First-principles data

[DFT (PBEsol)] Pt6SiGe2 [#174] (remark: doubtful: the cell and its end members may not have kept one structure): energy of mixing from Pt2Si and Pt2Ge in the P-62m structure = 4.489 meV/atom